Compound  Symmetry  Case  Theory  Remark  Result
diffusion of the interstitial B along the Σ5 (210)[001] symmetric tilt grain boundary in L12 Al3Sc  -  -  r²SCAN  not checked against measurements  E$_{segr}$ vs the same defect in bulk Al$_3$Sc (<0 = bound) -0.89 eV
Cl_i in low-density a-InGaZnO$_4$ (ρ = 4.75 g/cm³)  -  charge -1, as a chloride ion, with Cl bonded to In at 2.60 Å, Zn at 2.71 Å  r²SCAN  a learned potential made the glass  highest local vibrational mode frequency of the defect (harmonic, frozen host) 217 1/cm; net Bader charge of that chlorine atom -0.69 e
SH- and H-passivated Ge(100)-2×1 (one of each per dimer, SH lining one side of the row and H the other)  -  Hf atom (in Cl3Hf; bonded to 3 Cl, and to 2 S of the surface) of the adsorbed product of the step S-H* + HfCl4 → S-HfCl3* + HCl, coverage = 0.78/nm2  r2SCAN on r2SCAN+rVV10 geometries  the product may have lower forms; less sure, as electrons probably drifted into a level that the hole pulls down  QTAIM charge of Hf in the presence of the core hole, including the hole's charge 2.16 e; adsorbate's uptake of Bader electrons in response to core ionisation (overstates the charge transfer) 0.60
interstitial-type C defect near the boundary of non-crystalline HfO$_2$ on non-crystalline InGaZn$_4$O$_7$  -  1.1 Å into the amorphous InGaZn4O7 from interface 2, bonded to 3 O at charge +4, bonded to 1 In + 2 O at charge 0, Fermi level at the VBM of amorphous InGaZn4O7, against graphite  r²SCAN  one site in one model; not converged with the cell's size; an unsure charge correction; its depth differs with its charge; not checked against measurements  defect formation energy in charge state +4 -5.86 eV
4H-SiC  P63mc  B on C's site next to Ga on Si's site, 4H polytype, charge -1, spin 1/2, on the hexagonal site of Si and the quasi-cubic site of C, about Cs symmetry, nucleus: Si with 3 C at 1.89 to 1.90 Å and 1 B at 1.91 Å, 1.91 Å from the atom with the most spin  PBEsol on HSE06 geometries  the isotropic part lacks core polarization  A$_{iso}$(²⁹Si) 15.3 MHz; anisotropic HF interaction constant b for ²⁹Si (defined by A∥ = a + 2b) 0.28 MHz
a-In–Ga–Zn–O with cation ratio In:Ga:Zn = 3:2:1  -  O atom (bonded to 3 In and 1 Ga; 3.96 Å from the defect) at an O vacancy holding one H (charge +1; as H on metal; the missing O was bonded to 1 In, 1 Ga and 1 Zn; nearest metals Ga at 1.7 Å, In at 2.0 Å, Zn at 3.2 Å, Ga at 3.2 Å and In at 3.7 Å)  HSE06 on r2SCAN geometries  such values missed their lab check; a learned potential made the glass; includes a lasting rearrangement of the glass  C_Q (e²qQ/h) of ¹⁷O 2.21 MHz
a-In–Ga–Zn–O with cation ratio In:Ga:Zn = 3:1:1  -  H atom (neighbours Zn at 1.64 Å (which has 4 O), In at 2.22 Å (5 O), In at 2.25 Å (5 O); nearest O at 2.40 and 2.48 Å) at an O vacancy with one H 2.9 Å away (charge -1; as H on metal; the missing O was bonded to 2 In, 1 Ga and 1 Zn; the metals nearest to the vacant site are Ga at 1.4 Å, In at 2.0 Å, In at 2.2 Å, Zn at 2.4 Å and Ga at 3.2 Å)  r²SCAN  such values missed their lab check, which had only other elements; a learned potential made the glass; the structure isn't a minimum in HSE06; it may ionize in a larger cell; metals trap two of the electrons, and in HSE06 such forms are almost never as stable as charge +1  electric quadrupole coupling constant C_Q of the ²H nucleus 0.053 MHz; asymmetry parameter of the nuclear quadrupole interaction 0.39
wz-ZnO(10-10) (bare, then O exchanged for 2 Cl, 0.7/nm²)  -  recoil ejection of ZnCl from the surface, 7.225 eV recoil along the outward surface normal applied to ZnCl as a unit, bridging ligands included, 2 Zn-O, 1 Zn-Cl and 1 Cl-Zn surface bonds, Zn 1.71 Å beneath the topmost atom, 1.34 nm² supercell, T = 0 K, single MD trajectory, fragment taken as the kicked atoms with any ligands carried along, less any that detached  r2SCAN molecular dynamics  may be off, as the trajectory didn't conserve energy well  m$_{sph}$ of the departing fragment at t = 15.16 fs 0.00 μ_B; m$_{sph}$ of the departing fragment at t = 31.61 fs 0.00 μ_B; m$_{sph}$ of the departing fragment at t = 49.61 fs 0.00 μ_B; m$_{sph}$ of the departing fragment at t = 70.61 fs 0.00 μ_B; m$_{sph}$ of the departing fragment at t = 103.6 fs 0.00 μ_B; m$_{sph}$ of the departing fragment at t = 157.6 fs 0.00 μ_B
reaction Rh(EtCp)(chd)* → Rh(cyclo[C(CHCH3)CHCHCHCH])(chd)* + H* on Rh(211) precovered with 7.9 O per nm²  -  1.78 nm² cell, chd: 1,3-cyclohexadiene  optB88-vdW//rev-vdW-DF2  the same calculation in rev-vdW-DF2 missed its lab check on clean surfaces' barriers; the layer rearranges into a higher form than its reference, and a lower one may exist  transition-state level on the energy profile, with the gas-phase reactant as zero -0.61 eV
parallel heterobilayer of MgCl$_2$ on SnS$_2$ with AbC BcA stacking  -  stacking written from the bottom layer up, anion sites capitalized, lattice mismatch fully accommodated by strain  HSE06 on r2SCAN+rVV10 geometries  not checked against measurements  calculated VBM–CBM gap 2.45 eV
substitutional K on the Ta site in amorphous Ta$_{50}$Si$_{20}$N$_{30}$  -  arithmetic mean over sites  r²SCAN  not checked against measurements; a learned potential made the glass  substitution energy relative to bulk K and bulk Ta 3.78 eV
hydroxylated (111) surface of bixbyite In$_2$O$_3$ with a bridging OH density of 3.4 nm⁻²  -  band of the bend of OH bonded to Hf and In (mixed with the Hf-O stretch of OH bonded to Hf and In; the lower in wavenumber of 2 such; one mode per cell) at the reacting site after the step O-H* + HfCl4 → O-HfCl3* + HCl, supercell cross-section 1.8 nm²  rev-vdW-DF2  not checked against measurements; noisy force constants; the product may have lower forms  IR intensity per cell from the dynamic dipole normal to the surface 0.1 km/mol